Simulation summary

The S_Si–v_Si complex in elemental silicon (charge +1, spin 1/2, about Cs symmetry, nucleus: Si with 4 Si at 2.35 to 2.36 Å, 3.83 Å from the atom with the most spin, mean of 2 alike) was studied in r²SCAN on HSE06 geometries (remark: the isotropic part lacks core polarization), where its isotropic part of the ²⁹Si hyperfine tensor equals -30.3 MHz and its anisotropic ²⁹Si hyperfine constant b (A∥ = a + 2b) equals -4.87 MHz.
The Ni_Si defect in 4H-carborundum (4H polytype, charge -2, spin 1, on the hexagonal site of Si, about C3v symmetry, nucleus: Si with 4 C at 1.81 to 1.91 Å, 3.05 Å from the atom with the most spin, mean of 3 alike) was studied in PBEsol on HSE06 geometries (remark: the isotropic part lacks core polarization), where its isotropic part of the ²⁹Si hyperfine tensor equals -8.11 MHz and its anisotropic ²⁹Si hyperfine constant b (A∥ = a + 2b) equals -0.81 MHz.